{"compound": "amorphous InGaZnO4 of low density (5.53 g/cm³)", "system": "O atom (bonded to 1 In, 1 Ga and 1 Zn at 1.83 to 2.06 Å), defect-free, quenched sample 7", "method": "DFT-r2SCAN", "remark": "such values missed their lab check; a learned potential made the glass", "nuclear quadrupole coupling constant C_Q of ¹⁷O [MHz]": 4.69, "electric field gradient asymmetry parameter": 0.57}
{"compound": "OH-terminated SiO2(101) (α-cristobalite, single silanols, 4.9 OH nm⁻²)", "system": "etch step (*O)3ZrF + HCl(g) → (*O)2ZrClF···*OH (HCl adding across the Zr-O back bond; Zr in place of the reacting Si atom), 1.63 nm² slab model", "method": "transition-state theory on rev-vdW-DF2//r2SCAN+rVV10", "remark": "r2SCAN+rVV10 missed its lab check on barriers", "base-10 logarithm of the reaction rate in s⁻¹ per unoccupied site, starting from the gaseous reactant at 1 Torr and 250 °C": 4.3, "base-10 logarithm of the reaction rate in s⁻¹ per unoccupied site, starting from the gaseous reactant at 1 Torr and 600 °C": 3.6}